Simulation summary

Compound, System, Theory, Remark, Result
B at the Σ17 (530)[001] symmetric tilt grain boundary in bcc Mo, one solute atom per 0.87 nm², RPBE, the same calculation in r2SCAN missed its lab check, "segregation energy at the most stable site, relative to an interstitial site in bulk Mo (negative = favorable segregation) -2.95 eV"
B at the coincidence interface of Mo(001) with TiN(001), "one solute atom per 0.79 nm², matched at 8:9 surface cells, rotated by 45°, TiN strained by -0.7% and -0.7%", PBEsol, "not checked against measurements; an idealized interface, with no sites tried inside the TiN", "segregation energy at the most stable site, relative to an interstitial site in bulk Mo (negative = favorable segregation) -2.89 eV"
nitrogen at the coincidence-lattice interface of molybdenum (110) with the oxygen-terminated (0001) face of α-quartz SiO2, "solute at the most compressed of the Mo sites, 1.19 nm² of interface per solute, matching 17:6 surface unit cells, rotated 4.7°, SiO2 at -0.9% and -4.3% strain", r²SCAN, "not checked against measurements; an idealized interface, with no sites tried inside the SiO2; the partner has distorted; the solute relaxes over 1 Å off that site", E_seg relative to an interstitial site in bulk Mo (negative if bound) -1.61 eV
solute O at the Mo(110)/bcc-Ta(110) CSL heterointerface, "substituting on the most open Mo site, one solute atom per 0.63 nm², matched at 9:8 surface cells, rotated by 19.5°, Ta strained by 1.1% and 1.1%", r²SCAN, "not checked against measurements; an idealized interface, with no sites tried inside the Ta; an atom of the conductor has entered the other material; the solute relaxes over 1 Å off that site", E_seg relative to an interstitial site in bulk Mo (negative if bound) -2.02 eV
N at the coincidence boundary between Mo (110) and Ru (0001), "interfacial solute density of one atom per 1.05 nm², 15:16 surface cells in coincidence at 24.7°, ruthenium layer strained by 3% and 0.9%", RPBE, "not checked against measurements; an idealized interface, with no sites tried inside the Ru", "segregation energy at the most stable site, relative to an interstitial site in bulk Mo (negative = favorable segregation) -0.76 eV"
oxygen at the coincidence-lattice interface of molybdenum (110) with the nitrogen-terminated (0001) face of WC-type TaN, "solute coverage 1 atom per 1.05 nm², 15:14 coincidence cell, 0.4° rotation, TaN strained 1.4% and -0.7%", RPBE, "not checked against measurements; an idealized interface, with no sites tried inside the TaN", "segregation energy at the most stable site, relative to an interstitial site in bulk Mo (negative = favorable segregation) -2.11 eV"
O at the coincidence interface of Mo(110) with β-Si3N4(0001), "one solute atom per 1.05 nm², matched at 15:2 surface cells, rotated by 19.5°, Si3N4 strained by 3.6% and 1.5%", r²SCAN, "not checked against measurements; an idealized interface, with no sites tried inside the Si3N4", "segregation energy at the most stable site, relative to an interstitial site in bulk Mo (negative = favorable segregation) -3.07 eV"